[r2SCAN] Ti2SiN (P63/mmc), V_N^0 center: change in net spin moment caused by a single vacancy = 0.00 μB
[r2SCAN+rVV10] TbAlSn2O7 (P21/c): modulus of rigidity = 47 GPa, modulus of elasticity in tension = 124 GPa
[r2SCAN] K-Ba-Pt compound KBa3Pt8 (R3m): magnetic moment = 0.00 μB per atom
[r2SCAN] Y-Mn-Os compound Y2MnOs3 (P63/mmc): compression modulus = 172 GPa
[r2SCAN+rVV10] potassium silver telluride KAg3Te2 (P-1), without spin polarization: volumetric mass density = 6.32 g/cm³, cohesive energy per atom = 3.01 eV per atom
[r2SCAN] zirconium gallium carbide Zr2GaC (P63/mmc): modulus of rigidity = 95 GPa, modulus of elasticity in tension = 231 GPa
[rev-vdW-DF2] HfGeTe4 (Cmc21): magnetic moment = 0.00 μB per atom
[r2SCAN] titanium nitride Ti4N5 (I4/m), F_i center (remark: with one N atom pushed out of its site): ΔV on adding one F atom = 18.9 Å3
[r2SCAN+rVV10] Sb4AsTe7 (P-3m1): magnetic moment = 0.00 μB per atom
[the study of adsorption in HSE06 (starting from r2SCAN+rVV10's structures)] AgCdInSe3 (Cm), (010) surface (remark: at this coverage): HSE06 ΔE_ads(H) = 1.29 eV
[HSE06] Bi3InO7 (C2221): average volume per atom = 14.4 Å³ per atom
[r2SCAN+rVV10] Y2C electride (R-3m): theoretical Eg (freestanding monolayer) = 0.00 eV